Computed values

Q: What does PET-OMat-S (machine-learned potential) give for neutral Na_Mg in Na2MgZnAs2 in P-4m2 (referenced to the elemental phases, 24 atoms per supercell, biaxial ε∥ = -2% in (001))?
A: The formation energy is 1.18 eV.

Q: What does MACE-MPA-0+D3(BJ) (machine-learned potential) give for ScGaO3 in C2/m?
A: The lowest optical phonon at the zone centre (negative if imaginary) is 94.19 cm⁻¹.

Task: estimate the r2SCAN+D3(BJ) result for a 2D sheet of In2GaSe3 in P1 (1L nanosheet).
Answer: mean distance to the nearest neighbour 2.512 Å, height between the outermost atoms 5.138 Å and lattice constant a 6.801 Å

Q: What does PBEsol+D3(BJ) give for a 2D sheet of InGaSSe in R3m (3 monolayers) (remark: doubtful)?
A: The ionization potential is 5.41 eV.

Task: estimate the PBEsol result for ZrCoH3 in Cmcm.
Answer: density of states within about 0.2 eV of the Fermi level 0.492 states/eV per atom

Task: estimate the r2SCAN result for neutral V_O (site 1 of 4) in ordered Ge0.25Si0.75O2 in C2 (24-site supercell, all Δμ = 0 relative to the elemental phases) (remark: doubtful).
Answer: formation energy 5.48 eV

Task: estimate the rSCAN result for the (100) facet of PdNiGeSi in Pmn2_1 (7.0 Å slab) (remark: doubtful: it includes the strain energy of another functional's geometry).
Answer: surface energy 1.43 J/m2

Task: estimate the PBEsol result for the (001) facet of anatase HfO2 in I4_1/amd (10.5 Å slab).
Answer: ionization potential 5.97 eV

Q: What does PBEsol give for neutral V_Si in ordered Sn0.5Si0.5O2 in P-42_1m (cell size N_atoms = 24)?
A: The calculated widest gap near the Fermi level is 2.124 eV and the calculated gap between filled and empty levels is 0.000 eV.

Q: What does HSE06 give for Cu3TaSe2S2 in Cmm2?
A: The calculated band gap is 2.63 eV.

Q: What does PBEsol give for Hf3MoW2N6 in P-62m?
A: The density of states within about 0.4 eV of the Fermi level is 0.401 states/eV per atom and the energy of mixing from HfWN2 and HfMoN2 in the P-6m2 structure is -1.958 meV/atom.

Q: What does PBE give for the (10-10) surface of Pt2Al3 in P-3m1 (3.7 Å film)?
A: The work function is 4.57 eV.

Task: estimate the HSE06@PBE result for a thin (110)-oriented layer of BaCl2 (t ≈ 10 Å, outermost Ba atoms replaced with Sr).
Answer: ionization potential 7.39 eV

Task: estimate the r2SCAN result for the (11-20) facet of ordered In0.5Ga0.5Te in R-3m (4.2 Å slab).
Answer: ionization potential 5.36 eV

Q: What does PET-OMat-S (machine-learned potential) give for PtCu2Al2 in C2/m?
A: The volume is 13.6 Å³/atom.

Task: estimate the TPSS result for Sc2AlInO6 in Cm (remark: doubtful: it includes the strain energy of another functional's geometry).
Answer: formation energy -2.86 eV/atom